Relaxed structures from a DFT study of the reaction N-H* + TiCl4 → N-TiCl3* + HCl (first ligand exchange) on GaN(10-10), with one NH2 on each top Ga and one H on each top N

They can include metastable forms, forms that only their symmetry keeps from distorting, and reference structures, such as a clean host or a free molecule. Many lattices were held, and may come from another functional. Learned potentials proposed many of the starting structures, and made any amorphous part.

A slab (4 Cl, 48 Ga, 36 H, 60 N and 1 Ti atoms), relaxed in r2SCAN+rVV10 with the first 72 atoms held:
149
Lattice="10.8451 0 0 -4.9375 9.0948 0 0 0 30" pbc="T T F"
H 2.153 0.94 6
H 4.947 2.454 6.001
H 7.739 3.969 6
H -0.313 5.485 6.001
H 2.476 7.003 6
H 5.271 8.517 6.001
H 4.32 0.944 6.148
H 7.113 2.458 6.148
H -0.94 3.975 6.149
H 1.854 5.49 6.149
H 4.644 7.007 6.148
H -3.407 8.523 6.148
N 1.445 0.383 6.471
N 4.237 1.899 6.471
N 7.03 3.414 6.471
N -1.023 4.93 6.472
N 1.769 6.446 6.472
N 4.561 7.962 6.471
H 8.385 1.216 7.479
H 0.332 2.733 7.479
H 3.125 4.248 7.479
H 5.918 5.764 7.479
H -2.135 7.279 7.479
H 0.656 8.796 7.479
Ga 1.394 0.711 8.309
Ga 4.186 2.227 8.309
Ga 6.979 3.743 8.309
Ga -1.074 5.258 8.309
Ga 1.718 6.775 8.31
Ga 4.51 8.29 8.309
N 8.537 0.934 8.448
N 0.484 2.45 8.448
N 3.276 3.966 8.448
N 6.068 5.481 8.448
N -1.985 6.997 8.448
N 0.807 8.513 8.448
Ga 6.809 0.778 9.312
N 3.084 0.95 9.274
Ga -1.244 2.294 9.312
N 5.876 2.466 9.274
Ga 1.548 3.81 9.312
N 8.668 3.982 9.274
Ga 4.341 5.326 9.312
N 0.615 5.498 9.275
Ga -3.712 6.841 9.312
N 3.407 7.013 9.274
Ga -0.92 8.357 9.312
N 6.199 8.529 9.274
N 7.122 0.198 11.127
Ga 2.79 1.514 11.105
N -0.93 1.714 11.127
Ga 5.582 3.03 11.106
N 1.862 3.23 11.127
Ga 8.374 4.546 11.106
N 4.654 4.745 11.127
Ga 0.321 6.062 11.106
N -3.399 6.261 11.127
Ga 3.113 7.577 11.106
N -0.607 7.777 11.128
Ga 5.905 9.093 11.105
Ga 5.421 0.001 12.048
N 1.697 0.198 12.031
Ga 8.213 1.517 12.047
N 4.489 1.714 12.031
Ga 0.16 3.033 12.048
N 7.282 3.229 12.032
Ga 2.952 4.549 12.048
N -0.771 4.745 12.031
Ga 5.745 6.064 12.048
N 2.021 6.261 12.031
Ga -2.309 7.58 12.048
N 4.813 7.777 12.031
Ga 1.394 0.755 13.863
N 8.515 0.954 13.882
Ga 4.186 2.277 13.867
N 0.467 2.471 13.872
Ga 6.977 3.789 13.869
N 3.262 3.992 13.875
Ga -1.076 5.304 13.868
N 6.049 5.503 13.88
Ga 1.714 6.823 13.867
N -2.007 7.016 13.879
Ga 4.509 8.334 13.865
N 0.789 8.538 13.886
Ga 6.819 0.763 14.809
N 3.096 0.953 14.784
Ga -1.233 2.281 14.793
N 5.886 2.472 14.801
Ga 1.559 3.793 14.793
N 8.676 3.99 14.796
Ga 4.353 5.304 14.812
N 0.622 5.506 14.797
Ga 7.141 6.813 14.813
N 3.413 7.019 14.794
Ga -0.918 8.332 14.8
N 6.211 8.527 14.782
Ga -0.011 0.02 16.596
Ga 2.773 1.539 16.601
N -0.924 1.723 16.61
Ga 5.566 3.061 16.626
N 1.87 3.24 16.608
Ga 8.368 4.552 16.629
N 4.661 4.76 16.64
Ga 0.303 6.071 16.622
N 7.447 6.251 16.649
Ga 3.11 7.589 16.616
N -0.619 7.773 16.639
N 7.121 0.2 16.665
N 1.708 0.174 17.471
N 4.49 1.695 17.493
N 7.289 3.196 17.497
N -0.75 4.706 17.501
N 2.03 6.237 17.496
N 4.823 7.764 17.482
Ga 0.474 9.092 17.534
Ga 8.254 1.505 17.581
Ga 0.207 2.991 17.594
Ga 2.982 4.501 17.607
Ga 5.763 6.047 17.637
Ga -2.319 7.553 17.61
H 1.467 0.542 18.402
H 4.284 2.067 18.434
H 4.63 8.107 18.429
H 7.161 3.47 18.478
H -0.933 4.935 18.483
H 1.894 6.501 18.472
N 8.763 1.001 19.337
N 0.647 2.27 19.271
N 3.32 3.866 19.33
H 9.798 1.026 19.389
N 5.832 5.627 19.445
N -1.915 7.257 19.434
N 0.515 8.584 19.434
H 1.63 2.431 19.49
H -0.333 7.954 19.597
H 4.188 4.299 19.666
H 6.646 5.152 19.826
H -2.035 6.3 19.764
H 1.358 8.178 19.847
H 5.328 0.339 20.002
H 2.608 4.085 20.022
H -2.524 7.807 20.037
H 0.12 2.647 20.056
H 5.615 6.394 20.072
Cl -2.115 3.98 20.499
Cl 6.017 2.316 20.733
Ti 8.211 1.588 20.982
Cl 2.54 8.687 21.882
Cl -0.846 1.625 22.33

A slab (4 Cl, 48 Ga, 36 H, 60 N and 1 Ti atoms), relaxed in r2SCAN+rVV10 with the first 72 atoms held:
149
Lattice="10.8451 0 0 -4.9375 9.0948 0 0 0 30" pbc="T T F"
H 2.153 0.94 6
H 4.947 2.454 6.001
H 7.739 3.969 6
H -0.313 5.485 6.001
H 2.476 7.002 6
H 5.27 8.517 6.001
H 4.32 0.944 6.148
H 7.113 2.458 6.148
H -0.94 3.975 6.149
H 1.854 5.49 6.149
H 4.644 7.007 6.148
H -3.407 8.523 6.148
N 1.445 0.383 6.471
N 4.237 1.899 6.471
N 7.03 3.414 6.471
N -1.023 4.93 6.472
N 1.769 6.446 6.472
N 4.561 7.962 6.471
H 8.385 1.216 7.479
H 0.332 2.733 7.479
H 3.125 4.248 7.479
H 5.918 5.764 7.479
H -2.136 7.279 7.479
H 0.656 8.796 7.479
Ga 1.394 0.711 8.309
Ga 4.186 2.227 8.309
Ga 6.978 3.742 8.309
Ga -1.074 5.258 8.31
Ga 1.718 6.775 8.31
Ga 4.51 8.29 8.309
N 8.537 0.934 8.448
N 0.484 2.45 8.448
N 3.276 3.966 8.448
N 6.068 5.481 8.448
N -1.985 6.997 8.448
N 0.807 8.513 8.448
Ga 6.809 0.778 9.312
N 3.084 0.95 9.274
Ga -1.244 2.294 9.312
N 5.876 2.466 9.274
Ga 1.548 3.81 9.312
N 8.668 3.982 9.274
Ga 4.341 5.326 9.312
N 0.615 5.498 9.275
Ga -3.712 6.842 9.312
N 3.407 7.013 9.274
Ga -0.92 8.357 9.312
N 6.199 8.529 9.274
N 7.122 0.198 11.128
Ga 2.79 1.514 11.105
N -0.93 1.714 11.127
Ga 5.582 3.03 11.106
N 1.862 3.23 11.127
Ga 8.374 4.546 11.106
N 4.654 4.746 11.127
Ga 0.321 6.062 11.106
N -3.399 6.261 11.127
Ga 3.113 7.577 11.106
N -0.607 7.777 11.128
Ga 5.905 9.093 11.105
Ga 5.421 0.001 12.048
N 1.697 0.198 12.031
Ga 8.213 1.517 12.047
N 4.49 1.714 12.031
Ga 0.16 3.033 12.048
N 7.282 3.229 12.032
Ga 2.952 4.549 12.048
N -0.771 4.745 12.031
Ga 5.744 6.064 12.048
N 2.021 6.261 12.031
Ga -2.309 7.58 12.048
N 4.813 7.777 12.031
Ga 1.398 0.758 13.866
N 8.517 0.954 13.881
Ga 4.186 2.276 13.868
N 0.467 2.471 13.885
Ga 6.978 3.787 13.867
N 3.253 3.986 13.882
Ga -1.071 5.305 13.866
N 6.047 5.5 13.877
Ga 1.717 6.821 13.868
N -2.001 7.019 13.876
Ga 4.508 8.334 13.865
N 0.788 8.534 13.878
Ga 6.815 0.754 14.805
N 3.095 0.959 14.8
Ga 9.61 2.27 14.799
N 5.887 2.469 14.794
Ga 1.559 3.785 14.816
N -2.162 3.982 14.787
Ga 4.348 5.303 14.806
N 0.628 5.499 14.794
Ga 7.141 6.821 14.796
N 3.418 7.019 14.792
Ga -0.912 8.338 14.806
N -4.634 8.536 14.784
N 7.119 0.2 16.639
Ga 2.796 1.525 16.629
N 9.915 1.701 16.646
Ga 5.569 3.046 16.618
Ga 8.361 4.572 16.603
N 4.638 4.735 16.632
Ga 0.313 6.088 16.616
N 7.437 6.26 16.617
Ga 3.099 7.589 16.619
N -0.607 7.783 16.628
Ga -4.936 9.093 16.609
N 1.852 3.218 16.662
N 1.722 0.163 17.485
N 4.516 1.685 17.516
N 7.298 3.213 17.484
N -0.764 4.727 17.488
N 2.036 6.229 17.493
N 4.829 7.744 17.476
Ga 8.22 1.504 17.558
Ga 0.145 3.014 17.572
Ga 2.964 4.514 17.618
Ga 5.756 6.014 17.593
Ga -2.289 7.523 17.596
Ga 0.498 9.048 17.627
H 4.327 2.08 18.447
H 7.171 3.589 18.433
H -0.948 5.082 18.436
H 1.848 6.624 18.427
H 1.508 0.373 18.463
H 4.747 8.035 18.455
N 6.127 5.41 19.319
N -1.912 6.909 19.327
N 0.87 8.309 19.316
N 8.344 1.089 19.442
N 3.359 3.904 19.361
N 0.313 2.612 19.456
H 8.187 0.092 19.594
H 1.154 2.07 19.647
H 5.558 4.634 19.639
H -2.581 6.19 19.603
H 0.115 7.678 19.594
H 7.519 1.528 19.852
H 0.465 3.509 19.921
H 2.582 3.48 19.856
H 3.666 4.66 19.967
H -1.984 7.627 20.043
H 6.127 6.112 20.052
H 1.011 8.945 20.094
Cl 5.988 8.825 20.374
Cl 8.711 3.731 20.793
Ti 9.788 1.724 20.997
Cl 8.401 0.736 22.451
Cl 0.525 2.364 22.464

A slab (4 Cl, 48 Ga, 36 H, 60 N and 1 Ti atoms), relaxed in r2SCAN+rVV10 with the first 72 atoms held:
149
Lattice="10.8451 0 0 -4.9375 9.0948 0 0 0 30" pbc="T T F"
H 2.153 0.94 6
H 4.947 2.454 6.001
H 7.739 3.969 6
H -0.313 5.485 6.001
H 2.476 7.003 6
H 5.271 8.517 6.001
H 4.32 0.944 6.148
H 7.113 2.458 6.148
H -0.94 3.975 6.149
H 1.854 5.49 6.149
H 4.644 7.007 6.148
H -3.407 8.523 6.148
N 1.445 0.383 6.471
N 4.237 1.899 6.471
N 7.03 3.414 6.471
N -1.023 4.93 6.472
N 1.769 6.446 6.472
N 4.561 7.962 6.471
H 8.385 1.216 7.479
H 0.332 2.733 7.479
H 3.125 4.248 7.479
H 5.918 5.764 7.479
H -2.135 7.279 7.479
H 0.656 8.796 7.479
Ga 1.394 0.711 8.309
Ga 4.186 2.227 8.309
Ga 6.979 3.743 8.309
Ga -1.074 5.258 8.309
Ga 1.718 6.775 8.31
Ga 4.51 8.29 8.309
N 8.537 0.934 8.448
N 0.484 2.45 8.448
N 3.276 3.966 8.448
N 6.068 5.481 8.448
N -1.985 6.997 8.448
N 0.807 8.513 8.448
Ga 6.809 0.778 9.312
N 3.084 0.95 9.274
Ga -1.244 2.294 9.312
N 5.876 2.466 9.274
Ga 1.548 3.81 9.312
N 8.668 3.982 9.274
Ga 4.341 5.326 9.312
N 0.615 5.498 9.275
Ga -3.712 6.841 9.312
N 3.407 7.013 9.274
Ga -0.92 8.357 9.312
N 6.199 8.529 9.274
N 7.122 0.198 11.127
Ga 2.79 1.514 11.105
N -0.93 1.714 11.127
Ga 5.582 3.03 11.106
N 1.862 3.23 11.127
Ga 8.374 4.546 11.106
N 4.654 4.745 11.127
Ga 0.321 6.062 11.106
N -3.399 6.261 11.127
Ga 3.113 7.577 11.106
N -0.607 7.777 11.128
Ga 5.905 9.093 11.105
Ga 5.421 0.001 12.048
N 1.697 0.198 12.031
Ga 8.213 1.517 12.047
N 4.489 1.714 12.031
Ga 0.16 3.033 12.048
N 7.282 3.229 12.032
Ga 2.952 4.549 12.048
N -0.771 4.745 12.031
Ga 5.745 6.064 12.048
N 2.021 6.261 12.031
Ga -2.309 7.58 12.048
N 4.813 7.777 12.031
Ga 1.396 0.761 13.865
N 8.516 0.957 13.88
Ga 4.184 2.277 13.867
N 0.466 2.473 13.88
Ga 6.976 3.787 13.867
N 3.256 3.99 13.881
Ga -1.071 5.306 13.866
N 6.047 5.502 13.881
Ga 1.716 6.823 13.867
N -2.003 7.02 13.881
Ga 4.504 8.336 13.865
N 0.788 8.537 13.877
Ga 6.814 0.761 14.807
N 3.094 0.958 14.794
Ga -1.235 2.274 14.804
N 5.883 2.476 14.796
Ga 1.558 3.791 14.812
N 8.678 3.988 14.788
Ga 4.345 5.305 14.808
N 0.625 5.505 14.795
Ga 7.14 6.82 14.793
N 3.415 7.019 14.792
Ga -0.909 8.342 14.801
N 6.211 8.532 14.785
Ga 10.826 0.024 16.597
N 7.11 0.204 16.63
Ga 2.79 1.55 16.617
N -0.931 1.718 16.636
Ga 5.561 3.043 16.625
N 1.863 3.238 16.64
Ga 8.372 4.55 16.609
N 4.657 4.754 16.643
Ga 0.326 6.084 16.621
N 7.448 6.255 16.639
Ga 3.09 7.602 16.615
N -0.606 7.781 16.632
N 1.706 0.18 17.471
N 4.502 1.681 17.51
N 7.289 3.206 17.483
N -0.755 4.725 17.484
N 2.045 6.232 17.501
Ga -2.3 7.564 17.535
N 4.819 7.77 17.478
Ga 8.231 1.482 17.599
Ga 0.181 3.002 17.611
Ga 2.975 4.512 17.636
Ga 5.753 6.067 17.554
Ga 0.507 9.066 17.627
H 1.524 0.429 18.446
H 4.297 2.101 18.433
H 1.805 6.599 18.433
H 4.632 8.112 18.429
H 7.209 3.5 18.46
H -0.957 4.965 18.458
N 8.466 0.845 19.349
N 3.369 3.78 19.321
N 0.894 8.329 19.316
N 0.536 2.693 19.421
N -2.046 7.241 19.424
N 5.937 5.739 19.452
H -1.131 6.817 19.588
H 1.84 8.589 19.6
H 9.379 1.098 19.72
H 2.49 3.378 19.672
H 5.817 4.747 19.658
H 0.622 1.746 19.773
H -1.948 8.171 19.832
H 5.117 6.179 19.872
H 7.805 1.257 20.004
H 3.682 4.428 20.037
H -0.093 3.18 20.052
H 0.29 8.587 20.089
Cl 8.461 4.375 20.423
Cl -4.461 8.48 20.641
Ti -3.408 6.413 20.96
Cl -1.862 7.098 22.43
Cl 5.983 5.601 22.463

A slab (48 Ga, 36 H and 60 N atoms), relaxed in r2SCAN+rVV10 with the first 72 atoms held:
144
Lattice="10.8451 0 0 -4.9375 9.0948 0 0 0 30" pbc="T T F"
H 2.153 0.94 6
H 4.947 2.454 6.001
H 7.739 3.969 6
H -0.313 5.485 6.001
H 2.476 7.002 6
H 5.27 8.517 6.001
H 4.32 0.944 6.148
H 7.113 2.458 6.148
H -0.94 3.975 6.149
H 1.854 5.49 6.149
H 4.644 7.007 6.148
H -3.407 8.523 6.148
N 1.445 0.383 6.471
N 4.237 1.899 6.471
N 7.03 3.414 6.471
N -1.023 4.93 6.472
N 1.769 6.446 6.472
N 4.561 7.962 6.471
H 8.385 1.216 7.479
H 0.332 2.733 7.479
H 3.125 4.248 7.479
H 5.918 5.764 7.479
H -2.136 7.279 7.479
H 0.656 8.796 7.479
Ga 1.394 0.711 8.309
Ga 4.186 2.227 8.309
Ga 6.978 3.742 8.309
Ga -1.074 5.258 8.31
Ga 1.718 6.775 8.31
Ga 4.51 8.29 8.309
N 8.537 0.934 8.448
N 0.484 2.45 8.448
N 3.276 3.966 8.448
N 6.068 5.481 8.448
N -1.985 6.997 8.448
N 0.807 8.513 8.448
Ga 6.809 0.778 9.312
N 3.084 0.95 9.274
Ga -1.244 2.294 9.312
N 5.876 2.466 9.274
Ga 1.548 3.81 9.312
N 8.668 3.982 9.274
Ga 4.341 5.326 9.312
N 0.615 5.498 9.275
Ga -3.712 6.842 9.312
N 3.407 7.013 9.274
Ga -0.92 8.357 9.312
N 6.199 8.529 9.274
N 7.122 0.198 11.128
Ga 2.79 1.514 11.105
N -0.93 1.714 11.127
Ga 5.582 3.03 11.106
N 1.862 3.23 11.127
Ga 8.374 4.546 11.106
N 4.654 4.746 11.127
Ga 0.321 6.062 11.106
N -3.399 6.261 11.127
Ga 3.113 7.577 11.106
N -0.607 7.777 11.128
Ga 5.905 9.093 11.105
Ga 5.421 0.001 12.048
N 1.697 0.198 12.031
Ga 8.213 1.517 12.047
N 4.49 1.714 12.031
Ga 0.16 3.033 12.048
N 7.282 3.229 12.032
Ga 2.952 4.549 12.048
N -0.771 4.745 12.031
Ga 5.744 6.064 12.048
N 2.021 6.261 12.031
Ga -2.309 7.58 12.048
N 4.813 7.777 12.031
Ga 1.394 0.757 13.866
N 8.518 0.956 13.878
Ga 4.184 2.276 13.868
N 0.466 2.471 13.88
Ga 6.977 3.789 13.866
N 3.256 3.988 13.883
Ga -1.074 5.303 13.865
N 6.048 5.503 13.88
Ga 1.717 6.823 13.867
N -2.004 7.018 13.879
Ga 4.51 8.337 13.865
N 0.788 8.536 13.879
Ga 6.819 0.759 14.803
N 3.092 0.956 14.796
Ga -1.235 2.272 14.805
N 5.885 2.472 14.796
Ga 1.557 3.786 14.809
N 8.677 3.984 14.787
Ga 4.35 5.305 14.808
N 0.627 5.501 14.786
Ga 7.141 6.821 14.805
N 3.419 7.019 14.791
Ga -0.912 8.337 14.804
N 6.21 8.535 14.792
Ga -0.008 0.015 16.614
N 7.125 0.21 16.632
Ga 2.783 1.523 16.619
N -0.926 1.716 16.634
Ga 5.571 3.045 16.618
N 1.865 3.225 16.647
Ga -2.477 4.565 16.609
N 4.65 4.746 16.646
Ga 0.304 6.081 16.606
N 7.437 6.262 16.633
Ga 3.106 7.605 16.609
N -0.606 7.788 16.632
N 1.717 0.155 17.505
N 4.5 1.688 17.507
N 7.294 3.207 17.497
N -0.755 4.709 17.482
N 2.027 6.25 17.477
N 4.829 7.756 17.499
Ga 8.238 1.488 17.602
Ga 0.176 3.009 17.601
Ga 2.96 4.532 17.594
Ga 5.757 6.036 17.603
Ga -2.274 7.521 17.604
Ga 0.513 9.063 17.603
H 4.308 2.06 18.445
H 7.155 3.574 18.443
H -0.983 5.143 18.396
H 1.805 6.588 18.422
H 4.6 8.118 18.434
H 1.5 0.463 18.456
N 8.604 0.861 19.345
N -1.868 6.767 19.267
N 0.887 8.446 19.345
N 0.441 2.374 19.371
N 3.252 4.005 19.393
N 6.123 5.469 19.371
H 9.542 1.168 19.612
H 1.415 2.29 19.643
H 1.847 8.675 19.603
H 5.582 4.657 19.652
H -2.647 6.407 19.805
H 2.355 3.895 19.86
H 3.711 4.757 19.9
H -1.186 7.23 19.854
H 7.971 1.226 20.052
H -0.001 2.953 20.079
H 5.958 6.176 20.082
H 0.295 8.836 20.072

A slab (3 Cl, 48 Ga, 35 H, 60 N and 1 Ti atoms), relaxed in r2SCAN+rVV10 with the first 72 atoms held:
147
Lattice="10.8451 0 0 -4.9375 9.0948 0 0 0 30" pbc="T T F"
H 2.153 0.94 6
H 4.947 2.454 6.001
H 7.739 3.969 6
H -0.313 5.485 6.001
H 2.476 7.003 6
H 5.271 8.517 6.001
H 4.32 0.944 6.148
H 7.113 2.458 6.148
H -0.94 3.975 6.149
H 1.854 5.49 6.149
H 4.644 7.007 6.148
H -3.407 8.523 6.148
N 1.445 0.383 6.471
N 4.237 1.899 6.471
N 7.03 3.414 6.471
N -1.023 4.93 6.472
N 1.769 6.446 6.472
N 4.561 7.962 6.471
H 8.385 1.216 7.479
H 0.332 2.733 7.479
H 3.125 4.248 7.479
H 5.918 5.764 7.479
H -2.135 7.279 7.479
H 0.656 8.796 7.479
Ga 1.394 0.711 8.309
Ga 4.186 2.227 8.309
Ga 6.979 3.743 8.309
Ga -1.074 5.258 8.309
Ga 1.718 6.775 8.31
Ga 4.51 8.29 8.309
N 8.537 0.934 8.448
N 0.484 2.45 8.448
N 3.276 3.966 8.448
N 6.068 5.481 8.448
N -1.985 6.997 8.448
N 0.807 8.513 8.448
Ga 6.809 0.778 9.312
N 3.084 0.95 9.274
Ga -1.244 2.294 9.312
N 5.876 2.466 9.274
Ga 1.548 3.81 9.312
N 8.668 3.982 9.274
Ga 4.341 5.326 9.312
N 0.615 5.498 9.275
Ga -3.712 6.841 9.312
N 3.407 7.013 9.274
Ga -0.92 8.357 9.312
N 6.199 8.529 9.274
N 7.122 0.198 11.127
Ga 2.79 1.514 11.105
N -0.93 1.714 11.127
Ga 5.582 3.03 11.106
N 1.862 3.23 11.127
Ga 8.374 4.546 11.106
N 4.654 4.745 11.127
Ga 0.321 6.062 11.106
N -3.399 6.261 11.127
Ga 3.113 7.577 11.106
N -0.607 7.777 11.128
Ga 5.905 9.093 11.105
Ga 5.421 0.001 12.048
N 1.697 0.198 12.031
Ga 8.213 1.517 12.047
N 4.489 1.714 12.031
Ga 0.16 3.033 12.048
N 7.282 3.229 12.032
Ga 2.952 4.549 12.048
N -0.771 4.745 12.031
Ga 5.745 6.064 12.048
N 2.021 6.261 12.031
Ga -2.309 7.58 12.048
N 4.813 7.777 12.031
Ga 1.397 0.76 13.867
N 8.517 0.956 13.881
Ga 4.186 2.275 13.867
N 0.464 2.472 13.88
Ga 6.979 3.785 13.867
N 3.254 3.985 13.871
Ga -1.072 5.305 13.867
N 6.051 5.502 13.879
Ga 1.715 6.826 13.867
N -2.002 7.02 13.88
Ga 4.507 8.338 13.866
N 0.786 8.537 13.884
Ga 6.82 0.756 14.816
N 3.096 0.958 14.796
Ga 9.611 2.271 14.809
N 5.886 2.469 14.792
Ga 1.555 3.795 14.802
N -2.165 3.987 14.789
Ga 4.341 5.303 14.788
N 0.623 5.509 14.796
Ga -3.702 6.822 14.793
N 3.417 7.021 14.793
Ga -0.912 8.339 14.81
N 6.211 8.532 14.79
Ga 10.832 0.018 16.61
N 7.121 0.201 16.646
Ga 2.783 1.55 16.616
N 9.912 1.709 16.641
Ga 5.572 3.042 16.616
N 1.863 3.243 16.625
Ga -2.471 4.549 16.613
N 4.635 4.735 16.61
Ga 0.318 6.081 16.624
N -3.393 6.259 16.637
Ga 3.095 7.597 16.619
N -0.618 7.778 16.651
N 1.707 0.187 17.482
N 4.503 1.687 17.505
N 7.294 3.204 17.484
N -0.75 4.717 17.486
Ga 5.746 6.016 17.526
N 2.037 6.241 17.502
N 4.831 7.739 17.481
Ga 8.23 1.49 17.626
Ga 0.186 2.99 17.602
Ga 2.956 4.522 17.608
Ga -2.314 7.576 17.556
Ga 0.508 9.059 17.63
H 1.518 0.543 18.429
H 7.14 3.552 18.437
H 1.807 6.627 18.432
H 4.353 2.052 18.451
H -0.95 4.935 18.468
H 4.731 8 18.466
N 0.649 2.412 19.33
N 5.991 5.378 19.3
N 0.879 8.361 19.335
N 8.303 1.053 19.442
N 3.376 3.955 19.36
H 5.265 4.676 19.531
N -2.168 7.212 19.479
H 2.775 3.176 19.633
H -0.066 1.798 19.716
H -1.264 6.795 19.694
H 1.689 8.883 19.691
H 9.02 0.422 19.785
H -2.177 8.134 19.914
H 8.325 1.872 20.045
H 0.694 3.187 19.986
H 0.146 8.491 20.025
H 3.227 4.67 20.069
Cl -2.034 4.471 20.549
Ti 7.1 6.107 20.516
Cl 6.195 8.284 20.592
Cl 6.357 5.546 22.528

A slab (3 Cl, 48 Ga, 35 H, 60 N and 1 Ti atoms), relaxed in r2SCAN+rVV10 with the first 72 atoms held:
147
Lattice="10.8451 0 0 -4.9375 9.0948 0 0 0 30" pbc="T T F"
H 2.153 0.94 6
H 4.947 2.454 6.001
H 7.739 3.969 6
H -0.313 5.485 6.001
H 2.476 7.003 6
H 5.271 8.517 6.001
H 4.32 0.944 6.148
H 7.113 2.458 6.148
H -0.94 3.975 6.149
H 1.854 5.49 6.149
H 4.644 7.007 6.148
H -3.407 8.523 6.148
N 1.445 0.383 6.471
N 4.237 1.899 6.471
N 7.03 3.414 6.471
N -1.023 4.93 6.472
N 1.769 6.446 6.472
N 4.561 7.962 6.471
H 8.385 1.216 7.479
H 0.332 2.733 7.479
H 3.125 4.248 7.479
H 5.918 5.764 7.479
H -2.135 7.279 7.479
H 0.656 8.796 7.479
Ga 1.394 0.711 8.309
Ga 4.186 2.227 8.309
Ga 6.979 3.743 8.309
Ga -1.074 5.258 8.309
Ga 1.718 6.775 8.31
Ga 4.51 8.29 8.309
N 8.537 0.934 8.448
N 0.484 2.45 8.448
N 3.276 3.966 8.448
N 6.068 5.481 8.448
N -1.985 6.997 8.448
N 0.807 8.513 8.448
Ga 6.809 0.778 9.312
N 3.084 0.95 9.274
Ga -1.244 2.294 9.312
N 5.876 2.466 9.274
Ga 1.548 3.81 9.312
N 8.668 3.982 9.274
Ga 4.341 5.326 9.312
N 0.615 5.498 9.275
Ga -3.712 6.841 9.312
N 3.407 7.013 9.274
Ga -0.92 8.357 9.312
N 6.199 8.529 9.274
N 7.122 0.198 11.127
Ga 2.79 1.514 11.105
N -0.93 1.714 11.127
Ga 5.582 3.03 11.106
N 1.862 3.23 11.127
Ga 8.374 4.546 11.106
N 4.654 4.745 11.127
Ga 0.321 6.062 11.106
N -3.399 6.261 11.127
Ga 3.113 7.577 11.106
N -0.607 7.777 11.128
Ga 5.905 9.093 11.105
Ga 5.421 0.001 12.048
N 1.697 0.198 12.031
Ga 8.213 1.517 12.047
N 4.489 1.714 12.031
Ga 0.16 3.033 12.048
N 7.282 3.229 12.032
Ga 2.952 4.549 12.048
N -0.771 4.745 12.031
Ga 5.745 6.064 12.048
N 2.021 6.261 12.031
Ga -2.309 7.58 12.048
N 4.813 7.777 12.031
Ga 1.396 0.761 13.868
N 8.517 0.956 13.881
Ga 4.186 2.275 13.867
N 0.464 2.472 13.88
Ga 6.979 3.785 13.867
N 3.253 3.985 13.871
Ga -1.072 5.304 13.867
N 6.051 5.502 13.879
Ga 1.715 6.825 13.868
N -2.001 7.02 13.881
Ga 4.507 8.338 13.866
N 0.786 8.537 13.884
Ga 6.82 0.757 14.815
N 3.096 0.958 14.796
Ga 9.61 2.271 14.81
N 5.886 2.469 14.791
Ga 1.555 3.795 14.803
N -2.165 3.987 14.79
Ga 4.341 5.303 14.788
N 0.623 5.509 14.796
Ga -3.702 6.823 14.793
N 3.417 7.021 14.793
Ga -0.911 8.339 14.81
N 6.21 8.533 14.791
Ga 10.83 0.018 16.611
N 7.121 0.203 16.646
Ga 2.783 1.552 16.616
N 9.911 1.709 16.642
Ga 5.571 3.04 16.615
N 1.863 3.244 16.626
Ga -2.47 4.551 16.614
N 4.635 4.734 16.609
Ga 0.319 6.081 16.625
N -3.392 6.26 16.637
Ga 3.094 7.599 16.619
N -0.618 7.778 16.65
N 1.706 0.189 17.481
N 4.503 1.686 17.505
N 7.294 3.206 17.483
N -0.75 4.718 17.487
Ga 5.745 6.015 17.523
N 2.037 6.242 17.502
N 4.831 7.738 17.481
Ga 8.229 1.491 17.628
Ga 0.186 2.99 17.603
Ga 2.956 4.523 17.61
Ga -2.314 7.577 17.555
Ga 0.508 9.059 17.631
H 1.523 0.537 18.431
H 4.35 2.056 18.45
H 7.139 3.554 18.436
H 1.808 6.627 18.432
H -0.95 4.938 18.469
H 4.729 7.998 18.466
N 0.654 2.425 19.335
N 5.994 5.38 19.299
N 0.877 8.362 19.336
N 8.297 1.054 19.444
N 3.377 3.952 19.36
H 5.277 4.67 19.53
N -2.171 7.218 19.48
H 2.749 3.196 19.639
H -0.022 1.761 19.707
H -1.265 6.806 19.695
H 1.688 8.883 19.691
H 9.016 0.422 19.784
H -2.183 8.142 19.913
H 8.329 1.875 20.044
H 0.633 3.197 19.997
H 0.145 8.493 20.027
H 3.26 4.675 20.066
Ti 7.101 6.111 20.515
Cl -2.033 4.477 20.552
Cl 6.186 8.287 20.587
Cl 6.354 5.552 22.527
